Compound & Space group & System & Method & Remark & Result \\
\hline
MnPb$_4$ & Fmmm & (001) plane strained biaxially by +2% & DFT (r2SCAN) & not the ground state; doubtful: the average over energy may be far from the value at the Fermi level itself, and can even change the other way & density of states N(E) averaged over approximately E$_F$ ± 0.4 eV 0.598 states/eV per atom \\
MnSn$_2$TaO$_8$ & Cmmm & - & DFT (PBEsol) & - & density of states N(E) averaged over approximately E$_F$ ± 0.4 eV 0.186 states/eV per atom; spin polarization P close to the Fermi level 97.99 %; max. atomic spin moment m$_s$ 3.378 μ_B \\
TiNbSnS$_6$ & P$\bar{3}$1c & same cell size and shape as HfNbSnS$_6$ & HSE06+D3(BJ) & doubtful: the average over energy may be far from the value at the Fermi level itself, and can even change the other way & density of states N(E) averaged over approximately E$_F$ ± 0.4 eV 0.172 states/eV per atom \\
ScMo$_2$B$_6$ & P6/mmm & - & r2SCAN+rVV10 & - & density of states N(E) averaged over approximately E$_F$ ± 0.4 eV 0.391 states/eV per atom \\
Bi$_2$Sn$_3$P$_6$ & R3m & - & MGGAC & - & density of states N(E) averaged over approximately E$_F$ ± 0.4 eV 0.234 states/eV per atom \\
ZrPtGe & Pnma & - & DFT (LDA) & - & density of states N(E) averaged over approximately E$_F$ ± 0.4 eV 0.306 states/eV per atom \\
Ta$_7$Co$_6$ mu phase & - & uniaxial [0001] strain of +3% & TASK & - & density of states N(E) averaged over approximately E$_F$ ± 0.4 eV 1.032 states/eV per atom \\
Ti$_7$W$_5$ & Cmmm & ε$_{biax}$ = +3% in the (001) plane, all other strains zero & DFT (PBEsol) & - & density of states N(E) averaged over approximately E$_F$ ± 0.4 eV 1.443 states/eV per atom; strain energy per atom 30.67 meV atom⁻¹; ⟨σ$_∥$⟩ (tension positive) 10.01 GPa \\